r2SCAN+rVV10 run on Pt₂NiPdS₈ (space group P1̄) finished: volume = 17.7 Å³ per atom
WC run on Ti₆Ge₂Si (space group P6̄2m) finished: formation energy = -0.71 eV per atom
PBEsol run on LaNb₂Al₄ (space group I4/mmm) finished: lowest optical phonon at the zone centre (negative if imaginary) = 110.7 cm⁻¹
optB86b-vdW+U+SOC run on UNCl (space group P4/nmm), ε_[001] = +2%, uniaxial finished: largest spin moment on one atom = 1.498 μB, largest orbital moment on one atom, in size = 1.510 μB